Within GGA-PBEsol, a neutral Li interstitial in rhombohedral ordered Cs$_{0.5}$Na$_{0.5}$PbBr$_3$ (R3, no. 146) (30-atom cell) is found to have a net spin magnetisation per cell of 1 μ_B and a largest local spin magnetic moment μ$_{spin}$ of 0.346 μ_B.

The (10$\bar{1}$0) face of trigonal intermetallic Ta$_4$W$_2$Mo$_3$ (P$\bar{3}$m1, no. 164) (15.6 Å film) was studied in GGA-PBEsol, where its density of states within about 0.2 eV of the Fermi energy equals 0.761 states/eV per atom.

A sheet of monoclinic niobium oxide dibromide (NbOBr$_2$) (C2, no. 5) (1 layer) was studied in r2SCAN+D3(BJ), where its VBM depth below vacuum equals 5.96 eV.

Within PET-OMat-S (machine-learned potential), the (0001) face of rhombohedral ZrTi$_6$Ge$_4$ (zirconium titanium germanide) (R$\bar{3}$m, no. 166) (7.0 Å film) is found to have a surface energy of 1.68 J/m2.

Within r²SCAN, the (110) face of tetragonal intermetallic VPd$_2$Au$_2$ (I4/mmm, no. 139) (7.8 Å film) is found to have an average distance from each atom to its closest neighbor of 2.636 Å, a z$_{max}$ − z$_{min}$ of the slab's atomic positions of 6.196 Å and a shortest interatomic distance of 2.438 Å.

Within r2SCAN+D4, a neutral Ga interstitial in Ga3Al5P7As (R3m) (48-atom cell, from the pure elements) (remark: doubtful: it includes the strain energy of another functional's geometry) is found to have a formation energy E$_f$ of 3.69 eV.

The (100) face of orthorhombic GaAl$_2$PSb$_2$ (Imm2, no. 44) (8.4 Å film) was studied in vdW-DF2, where its electron affinity equals 3.97 eV.

Within PET-OMat-S (machine-learned potential), orthorhombic intermetallic Pt$_5$PdCo$_2$Ni$_4$ (Imm2, no. 44) is found to have an elastic Debye temperature θ$_D$ of 343.3 K.

Within SG4, trigonal YGaI (yttrium gallium iodide) (P$\bar{3}$m1, no. 164) is found to have a density of states within about 0.2 eV of the Fermi energy of 0.254 states/eV per atom.

Within r²SCAN, orthorhombic ordered Si$_{0.5}$Ge$_{0.5}$O$_2$ (Cmmm, no. 65) is found to have a length of lattice vector a of 6.047 Å, a unit-cell parameter b of 6.112 Å and a c-axis lattice parameter of 2.776 Å.

Within PET-OMat-S (machine-learned potential), hexagonal intermetallic Hf$_3$Rh$_2$NiGa$_3$ (P$\bar{6}$2m, no. 189) is found to have a formation energy per atom of -0.76 eV atom⁻¹.

The (110) surface of SrReO3 (C2/m) (15.6 Å film) was studied in LAK, where its electron affinity equals 2.53 eV.

A neutral Nb vacancy defect in tetragonal intermetallic Mg$_2$NbRh$_4$In (P4/mmm, no. 123) (32-atom cell, from the pure elements) was studied in SOGGA (remark: doubtful: it includes the strain energy of another functional's geometry), where its formation energy E$_f$ equals 3.69 eV.

A neutral Sn vacancy defect (8-fold site) in shandite Co$_3$Sn$_2$S$_2$ (28-atom cell) was studied in MS2, where its density of states within about 0.4 eV of the Fermi energy equals 0.385 states/eV per atom, its DOS spin polarization near E$_F$ equals 9.70 %, its net spin magnetisation per cell equals 11.88 μ_B and its largest local spin magnetic moment μ$_{spin}$ equals 1.141 μ_B.

A neutral Ta vacancy defect in cubic intermetallic Ta$_3$Pd (Pm$\bar{3}$n, no. 223) (32-atom cell) was studied in r²SCAN, where its density of states within about 0.4 eV of the Fermi energy equals 0.800 states/eV per atom.

monoclinic ordered Si$_{0.75}$Ge$_{0.25}$S (Cm, no. 8) was studied in r2SCAN+D3(BJ)-ATM (remark: doubtful: the gap is so narrow that the bands may be inverted), where its electron effective mass m* equals 0.26 mₑ.

Zr9Si15Ge2C22 (P3) (close pair) was studied in GGA-PBEsol (remark: doubtful), where its net spin magnetisation per cell equals 0.478 μ_B and its largest local spin magnetic moment μ$_{spin}$ equals 0.040 μ_B.

Within GGA-PBEsol, trigonal intermetallic Co$_5$Ag$_2$Cu (P3m1, no. 156) is found to have a formation energy per atom of 0.26 eV atom⁻¹.

Within HSE12, monoclinic TaSnS$_4$ (tantalum tin sulfide) (C2/m, no. 12) is found to have a calculated band gap of 0.00 eV.

Within GGA-PBEsol, the (10$\bar{1}$0) face of trigonal intermetallic PtCu$_4$Ga (P$\bar{3}$m1, no. 164) (10.8 Å film) is found to have a calculated band gap of 0.00 eV.

Within r2SCAN+D3(BJ), monoclinic ordered CaAl$_{0.25}$Ga$_{0.75}$AsO (Cm, no. 8) is found to have an electron effective mass m* of 0.31 mₑ.

Within HSE06, a neutral Ta vacancy in GaTaO4 (Pnc2) (24-atom cell, from the pure elements) (remark: doubtful: it includes the strain energy of another functional's geometry) is found to have a formation energy E$_f$ of 18.40 eV.

Within r²SCAN, a Ge-on-Ga substitution (14-fold site) in rhombohedral intermetallic MnCo$_4$Ga$_3$ (R$\bar{3}$m, no. 166) (1 in 12) (remark: doubtful: it includes the strain energy of another functional's geometry) is found to have a substitution energy E$_{sub}$ of 0.00 eV.

Within TASK, a sheet of Bi2STeI2 (Pm) (3 layers) (remark: doubtful) is found to have an electron affinity of 5.05 eV.